Simulation summary

* CuF6Ge in P-1, (001)-plane biaxial strain: -1%: DFT-HSE06 largest Cu–ligand distance in the first coordination shell 1.937 Å
* BaCu3O4 in Cmmm, +1.5% uniaxial strain along [001]: DFT-r2SCAN (remark: doubtful: two programs disagree under PBEsol) largest Cu–ligand distance in the first coordination shell 1.935 Å
* Cu2SnS3 in Imm2, at 12 GPa: DFT-r2SCAN largest Cu–ligand distance in the first coordination shell 2.214 Å, relative change in volume ΔV/V0 -11.30 %
* AuCuPd2V6 in Amm2: DFT-r2SCAN largest Cu–ligand distance in the first coordination shell 3.228 Å
* copper germanium sulphide in Imm2, ε_[001] = +1.2%, uniaxial: DFT-r2SCAN largest Cu–ligand distance in the first coordination shell 2.303 Å, average transverse strain -0.448 %
* Ta3Ru4Cu in Pmmm, +1.5% uniaxial strain along [001]: DFT-r2SCAN largest Cu–ligand distance in the first coordination shell 3.206 Å, average transverse strain -0.449 %
* Ba2Cd2Cu2S5 in C2/m, ε_[001] = -2%, uniaxial: DFT-r2SCAN largest Cu–ligand distance in the first coordination shell 2.286 Å, average transverse strain 0.456 %
* AgCuS6Sc2Sn2 in Cm, ε_[100] = +2%, uniaxial: DFT-r2SCAN largest Cu–ligand distance in the first coordination shell 2.383 Å, average transverse strain -0.323 %
* Cu2GeSTe2 in Imm2, ε_[001] = +1.5%, uniaxial: DFT-r2SCAN largest Cu–ligand distance in the first coordination shell 2.266 Å, average transverse strain -0.534 %
* Cu2GeTe3 in Imm2, +1% biaxial strain in the (010) plane: DFT-r2SCAN largest Cu–ligand distance in the first coordination shell 2.577 Å, ε⊥ (normal to the (010) plane) -0.643 %
* CdCu2SSnTe3 in Cm, at a pressure of 1 GPa: DFT-r2SCAN largest Cu–ligand distance in the first coordination shell 2.275 Å, relative change in volume ΔV/V0 -1.782 %
* Cu2HgSiSeTe3 in Cm, -1.2% uniaxial strain along [100]: DFT-r2SCAN largest Cu–ligand distance in the first coordination shell 2.582 Å, average transverse strain 0.377 %
* BaLaCuO4 in I4mm, +3% biaxial strain in the (001) plane, other dimensions held: DFT-r2SCAN (remark: doubtful: two programs disagree under PBEsol) largest Cu–ligand distance in the first coordination shell 2.290 Å
* CuP3Si2 in Imm2, at a pressure of 12 GPa: DFT-r2SCAN largest Cu–ligand distance in the first coordination shell 2.185 Å, relative change in volume ΔV/V0 -8.813 %